Computed values

Sc2Pt5Zn (Pbam)
functional: DFT (PBEsol)
elastic Debye temperature: 333.6 K

SrGeN2 (I-42d)
functional: DFT (PBEsol)
elastic Debye temperature: 442.2 K

Al5P2As2Sb (R3m)
functional: DFT (PBEsol)
elastic Debye temperature: 394.8 K

Ta5Pd (P-1)
functional: DFT (r2SCAN)
elastic Debye temperature: 270.9 K

V3Nb2Cr2 (C2/m)
functional: MACE-MPA-0 (machine-learned potential)
elastic Debye temperature: 329.2 K

Rb2CdF2Cl2 (I4/mmm)
functional: DFT (PBEsol)
elastic Debye temperature: 205.2 K

GaAl2P3 (Cc)
functional: hybrid DFT (HSE06)
elastic Debye temperature: 515.0 K

NbNiSi (Pnma)
functional: DFT (PBEsol)
elastic Debye temperature: 525.1 K

SnGe2Si2 (C2/m)
functional: MACE-MPA-0 (machine-learned potential)
elastic Debye temperature: 310.9 K

ZnSiAsP (I212121)
functional: DFT (PBEsol)
elastic Debye temperature: 420.4 K

RuRh2Co2Al5 (Cm)
functional: DFT (PBEsol)
elastic Debye temperature: 583.8 K

In5P2As3 (C2)
functional: PET-MAD-S 1.6 (machine-learned potential)
elastic Debye temperature: 247.7 K

WTiO4 (P21)
functional: DFT (PBEsol)
elastic Debye temperature: 562.9 K

Cu2Sn2As3Sb (C2)
functional: PET-OMat-S (machine-learned potential)
elastic Debye temperature: 168.6 K

RbCdInIBr5 (P1)
functional: MACE-MPA-0+D3(BJ) (machine-learned potential)
elastic Debye temperature: 104.7 K

MgTaVO6 (Cm)
functional: DFT (PBEsol)
elastic Debye temperature: 348.7 K

Pd3Au8 (C2/m)
functional: DFT (PBEsol)
elastic Debye temperature: 207.1 K

Sc4In4Te3Se5 (Cm)
functional: MACE-MPA-0 (machine-learned potential)
elastic Debye temperature: 192.0 K

FeNi4Pt4 (I4/mmm)
functional: EAM (force field)
elastic Debye temperature: 268.9 K

Ca3Ga2Ge2 (Immm)
functional: DFT (PBEsol)
elastic Debye temperature: 349.2 K

Ti3MoPt (Cmcm)
functional: DFT (PBEsol)
elastic Debye temperature: 412.7 K

Ta2TiVFe2 (C2/m)
functional: hybrid DFT (HSE06)
elastic Debye temperature: 402.7 K

MoRh2Cu (I4/mmm)
functional: DFT (PBEsol)
remark: doubtful: it relaxed to a cell whose proportions differ from the given one's by over 8%
elastic Debye temperature: 441.3 K

ZrPtNi3Pd (R3m)
functional: SevenNet-l3i5 (machine-learned potential)
elastic Debye temperature: 302.2 K